* oxygen vacancy in TiN(001)/m-HfO2(010)/TiN(001) stack with 3.7 extra O atoms per nm², in m-HfO2, 4.7 Å from the outermost atomic plane of the electrode at interface 2, coordinated by 3 Hf, 9.4×10¹³ cm⁻²: r2SCAN (remark: one site in one model; only metastable here; includes a wider rearrangement of the stack; not checked against measurements) formation energy with EF at the electrode Fermi level, relative to O2 molecules 6.32 eV, scavenging energy of this site's O into the electrode onto an inner N site, the displaced N moving towards or into the interface (negative if favorable) 7.25 eV, reaction energy for O scavenging from this site by an existing N vacancy in the electrode (negative = exothermic) 1.98 eV, relocation energy of oxygen from this site to the nearest interface (negative if favorable) 3.97 eV
* O_i in the Ru(0001)/a-SiO2/Ru(0001) stack with 1.1 excess O per nm², 1.2 Å from the outermost atomic plane of the electrode at interface 1, 10.5×10¹³ cm⁻²: LAK (remark: one site in one model; not checked against measurements) formation energy with EF at the electrode Fermi level, relative to O2 molecules -3.07 eV
* interstitial O in a stack of orthorhombic Hf0.5Zr0.5O2 between TiN(111) electrodes, 1.4 Å from the electrode's outer plane at interface 1, 6.3×10¹³ per cm²: PBEsol (remark: one site in one model; not checked against measurements) formation energy with EF at the electrode Fermi level, relative to O2 molecules -5.49 eV
* H on O's site in a stack of amorphous Al2O3 between Mo(110) electrodes, 0.9 angstrom from the electrode's outer atomic plane at interface no. 1, bonding partners 1 Al and 3 Mo, 8.9×10¹³ per square centimetre: HSE06 (remark: one site in one model; the defect moves or rebonds away from this site; includes a wider rearrangement of the stack; not checked against measurements) E_f at the electrode's EF (H2 and O2 molecule references) 3.39 eV
* Al on W's site in a stack of monoclinic HfO2(010) between W(110) electrodes, interface 1, electrode-side interfacial plane, coordination 2 O + 8 W, 9.4×10^13 cm^-2: r2SCAN (remark: one site in one model; includes another atom's leaving its site; includes a wider rearrangement of the stack; not checked against measurements) formation energy at the electrode's Fermi level (against fcc Al and bcc W) -1.21 eV
* interstitial nitrogen in an a-HfO2 stack contacted on both sides by TaN(001) electrodes, 2.1 Å from the outermost atomic plane of the electrode at interface 1, 8.0×10¹³ cm⁻²: PBEsol (remark: one site in one model; not checked against measurements) formation energy with EF at the electrode Fermi level, relative to N2 molecules -2.84 eV
* interstitial hydrogen in an a-ZrO2 stack contacted on both sides by TiN(001) electrodes, 8.4 Å from the electrode's outer plane at interface 1, in the amorphous ZrO2, 8.6×10¹³ per cm²: HSE06 (remark: one site in one model; includes a wider rearrangement of the stack; far spins add noise; only one void was searched; not checked against measurements) formation energy with EF at the electrode Fermi level, relative to H2 molecules -0.58 eV
* an O vacancy in a stack of amorphous SiO2 between W(110) electrodes with 1.8 more O per nm², 8.0 Å from the electrode's outer plane at interface 2, in the amorphous SiO2, at a site bonded to 2 Si, 8.8×10¹³ per cm²: HSE06 (remark: one site in one model; includes a wider rearrangement of the stack; not checked against measurements) formation energy with EF at the electrode Fermi level, relative to O2 molecules 5.70 eV, oxygen scavenging energy of this site, with the O ending as an interstitial in the electrode interior (negative = favorable) 6.56 eV, relocation energy of oxygen from this site to the nearest interface (negative if favorable) 1.90 eV
* F at C's lattice site in an m-HfO2(001) stack between Ti3AlC(001) electrodes, located in the electrode at a distance of 2.1 Å from interface #1, CN = 6 (Ti), areal concentration 7.5×10¹³ cm⁻²: r2SCAN (remark: one site in one model; includes a wider rearrangement of the stack; far spins add noise; not checked against measurements) formation energy at the electrode's Fermi level (against F2 molecules and graphite) -1.41 eV